DFT results

[r2SCAN molecular dynamics] reconstructed, unterminated monoclinic HfO₂ (001), recoil ejection of O from the surface, kick along the outward normal to the O atom, which has 3 O-Hf bonds to the surface and lies 1.59 Å below the highest atom, 1.06 nm² cell at 0 K, one trajectory after a recoil of 12.32 eV: E⊥(O) at t = 4.47 fs = 11.49 eV, E⊥(O) at t = 9.2 fs = 9.85 eV, E⊥(O) at t = 13.49 fs = 7.91 eV, E⊥(O) at t = 19.48 fs = 5.41 eV, E⊥(O) at t = 26.45 fs = 4.11 eV, E⊥(O) at t = 33.08 fs = 3.01 eV